DFT results

Crystal & Space group & Theory & Result \\
\hline
AsS & Pbcn & r2SCAN+rVV10 & mean Bader basin volume (As) 20.3 Å³; mean Bader basin volume (S) 24.3 Å³ \\
RbAg$_{2}$TeBr$_{8}$ & #2 & r2SCAN+rVV10 shifted to the HSE06 gap & calculated onset above band gap 0.19 eV; onset of direct absorption at 10 per μm 0.55 eV; direct absorption at 589 nm 3.1 per μm; efficiency of an ideal solar cell 0.5 μm thick by direct absorption 6.0 % \\
Au$_{2}$Se$_{3}$ & #15 & r2SCAN+rVV10 & distance to the next valence band 0.26 eV \\
Ag$_{5}$Cr$_{2}$F$_{12}$ & #12 & HSE06 hybrid DFT & calculated band gap 1.93 eV \\